{"compound": "HfScIr2", "space_group": "Pm-3m", "method": "DFT-LDA", "near-Fermi-level density of states (DOS, window half-width ≈ 0.4 eV) [states/eV per atom]": 0.708}
{"compound": "SrS4", "space_group": "C2/c", "method": "DFT (PBEsol)", "near-Fermi-level density of states (DOS, window half-width ≈ 0.2 eV) [states/eV per atom]": 0.500}
{"compound": "YAuOS", "space_group": "Cmme", "system": "-1% biaxial strain in the (001) plane", "method": "DFT (PBEsol)", "remark": "doubtful: the gap is so narrow that the bands may be inverted", "electron effective mass m* [mₑ]": 0.74}
{"compound": "NiCu5Pd3", "space_group": "Imm2", "method": "SevenNet-0 (machine-learned potential)", "VRH shear modulus G [GPa]": 39.54, "VRH-averaged elastic modulus E [GPa]": 109.8, "VRH Poisson's ratio": 0.388, "polycrystalline longitudinal sound velocity [km/s]": 4.676, "shear sound speed (polycrystalline) [km/s]": 2.000, "Debye temperature ΘD from the average sound velocity [K]": 286.3}